First-principles data

Compound & Space group & Case & Functional & Remark & Result \\
\hline
zinc-blende CdSe & F-43m & - & HSE06 + SOC & - & undoped Seebeck coefficient at 900 K -558 μV/K \\
Sr$_2$MgBiSb & Cmc2$_1$ & n-type carriers & HSE06 + SOC & - & maximum PF/τ at 300 K 3.9 ×10¹⁰ W/(m K² s); maximum PF/τ at 600 K 12 ×10¹⁰ W/(m K² s); maximum PF/τ at 900 K 22 ×10¹⁰ W/(m K² s) \\
ordered W$_{0.5}$Mo$_{0.5}$S$_2$ & P$\bar{6}$m2 & T/K = 600 & r²SCAN+rVV10 & - & median group speed of heat-carrying modes in the direction of poorest heat conduction 1.5 km s⁻¹; median τ of heat-carrying phonons along the direction of lowest κ 36 ps \\
NdY$_3$S$_6$ & P2$_1$/m & - & r2SCAN meta-GGA & - & phonon free energy F$_{ph}$(50 K) 36 meV per atom; phonon free energy F$_{ph}$(100 K) 33 meV per atom; phonon free energy F$_{ph}$(200 K) 16 meV per atom; phonon free energy F$_{ph}$(298 K) -10 meV per atom; phonon free energy F$_{ph}$(600 K) -134 meV per atom; phonon free energy F$_{ph}$(1000 K) -356 meV per atom \\
RhSnTe & P2$_1$/c & - & r2SCAN meta-GGA & - & frequency of the highest phonon mode 236 cm⁻¹; frequency of the highest longitudinal optical (LO) mode at the Γ point 236 cm⁻¹; phonon band centre 146 cm⁻¹; Debye temperature from the mean phonon frequency 280 K; widest gap in the phonon density of states 0 cm⁻¹; ZPE 27.2 meV per atom \\
Ba$_3$SrCa$_2$Te$_6$ & C2/m & n-type carriers & r²SCAN + SOC & - & maximum PF/τ at 300 K 10 ×10¹⁰ W/(m K² s); maximum PF/τ at 600 K 28 ×10¹⁰ W/(m K² s); maximum PF/τ at 900 K 48 ×10¹⁰ W/(m K² s) \\
ScGeSe3 & Cmc21 & - & r²SCAN + SOC & The undoped crystal's own electrons and holes change the coefficient by 10 μV/K or more up to 10²¹ per cm³ at 300 K, up to 10²¹ at 600 K and up to 10²¹ at 900 K, and the second set's often at heavier doping and lower temperature too. Those values, of which some even have their sign reversed, hang on the overlap, and on giving electrons and holes the same relaxation time. r2SCAN can close a real gap. HSE06 gives these bands no gap & S (undoped, τ ∝ 1/DOS, 300 K) -2 μV/K; S (undoped, τ ∝ 1/DOS, 600 K) -8 μV/K; S (undoped, τ ∝ 1/DOS, 900 K) -13 μV/K \\
ZnMoF$_6$ & R$\bar{3}$ & - & r²SCAN+U & - & phonon free energy F$_{ph}$(50 K) 49 meV per atom; phonon free energy F$_{ph}$(100 K) 47 meV per atom; phonon free energy F$_{ph}$(200 K) 33 meV per atom; phonon free energy F$_{ph}$(298 K) 11 meV per atom; phonon free energy F$_{ph}$(600 K) -97 meV per atom; phonon free energy F$_{ph}$(1000 K) -297 meV per atom \\